Simulation summary

hydroxylated α-cristobalite SiO2(101) (single silanols, 4.9 OH/nm²), band of the bend of OH bonded to Si (mixed with the Si-O stretch of OH bonded to Si; motion of the slab's own bonds; 2 modes per cell) at the reacting site before the step O-H* + HfBr4 → O-HfBr3* + HBr, simulation cell of 1.6 nm² by PBEsol (remark: not checked against measurements) => integrated IR absorption intensity per cell, polarised along the surface normal 23 km/mol
otherwise H-covered Si(110), band of the bend of SiH bonded to three Si (2 modes per cell) beside the reacting site before the step H2O(g) → OH* + H* (at two bonded surface atoms (bare Si and bare Si)), 1.3 nm² cell by r2SCAN+rVV10 (remark: not checked against measurements) => integrated IR absorption intensity per cell, polarised along the surface normal 1.2 km/mol
Mo(110) with no preadsorbed species, band of the umbrella of CH3 bonded to In (one mode per cell) at the reacting site after the step InMe3 → InMe2* + Me*, simulation cell of 1.1 nm² by rev-vdW-DF2 (remark: not checked against measurements; the product may have lower forms) => integrated IR absorption intensity per cell, polarised along the surface normal 0.1 km/mol
hydroxylated monoclinic HfO2(-111), with 2.3 terminal OH and 2.3 bridging OH per nm², band of the bend of OH bonded to two Hf (mixed with the Si-O stretch of O bonded to Hf and Si; the higher in wavenumber of 2 such; one mode per cell) at the reacting site after the step O-H* + SiMe3Cl → O-SiMe3* + HCl, 1.3 nm² cell by r2SCAN+rVV10 (remark: not checked against measurements; the product may have lower forms) => integrated IR absorption intensity per cell, polarised along the surface normal 110 km/mol
Ir(111) with a (2×2) O adlayer at quarter-monolayer coverage in fcc hollows, band of the symmetric Ru-C stretch of CH bonded to two C and Ru (one mode per cell) at the reacting site after the step RuCp2 → Ru(C5H5)* + C5H5*, simulation cell of 1.0 nm² by r2SCAN+rVV10 (remark: not checked against measurements; the product may have lower forms) => integrated IR absorption intensity per cell, polarised along the surface normal 1.8 km/mol
β-Si3N4(0001) with 6.0 OH/nm² and 6.0 NH/nm², band of the antisymmetric deformation of CH3 bonded to N (mixed with the umbrella of CH3 bonded to N; 12 modes per cell) at the reacting site after the step O-H* + Hf(NMe2)4 → O-Hf(NMe2)3* + HNMe2, simulation cell of 1.5 nm² by r2SCAN+rVV10 (remark: not checked against measurements; the product may have lower forms) => integrated IR absorption intensity per cell, polarised along the surface normal 31 km/mol
amorphous InGaZnO4 with 6.9 OH per nm², band of the bend of OH bonded to Ga and In (the lower in wavenumber of 2 such; one mode per cell) at the reacting site before the step O-AlCl2* + H2O → O-AlCl(OH)* + HCl (earlier: AlCl3 monomer binds at O-H and loses Cl as HCl), 1.2 nm² cell by r2SCAN+rVV10 (remark: not checked against measurements; one small patch, and a learned potential made the glass) => integrated IR absorption intensity per cell, polarised along the surface normal 1.0 km/mol